We ran DFT-PBEsol on cubic Np4S3O (space group Pm-3m) and found that its Poisson's ratio (Hill average) is 0.263, its longitudinal speed of sound in a polycrystal is 4.111 km/s, its transverse speed of sound in a polycrystal is 2.331 km/s and its elastic Debye temperature is 292.1 K.
When a sheet of CdGeBr4 (space group C2/m) (2 layers) is calculated with HSE12s, the electron affinity is 3.54 eV.
When trigonal Fe2Ga2S5 (space group P-3m1) is calculated with r²SCAN+rVV10 (remark: not the ground state), the formation energy is -0.70 eV/atom.
We ran DFT-PBEsol on a neutral Pd-on-Ca antisite (PdCa) in orthorhombic Ca2Pt3PdSi4 (space group C222) (30-atom cell, from the pure elements) (remark: doubtful) and found that its formation energy is 2.68 eV.
When tetragonal ordered ZnSn0.5Si0.5As2 (space group I-42m) is calculated with optB88-vdW (remark: doubtful: it includes the strain energy of another functional's geometry), the formation energy is -0.15 eV/atom.
We ran DFT-HSE06 on monoclinic FeOs2RuAl8 (space group Pm) (remark: doubtful: it includes the strain energy of another functional's geometry) and found that its energy of mixing from OsRuAl4 and FeOsAl4 in the Pmc21 structure is -7.038 meV/atom.
When the (100) surface of PdAu4Ag3 (space group I4/mmm) (8.1 Å film) is calculated with DFT-HSE06, the work function is 4.60 eV.
When a thin film exposing the (10-10) face of Mn3Sn (about 9 Å thick) is calculated with DFT-PBEsol (remark: doubtful), the net magnetic moment is 0.79 μB/atom.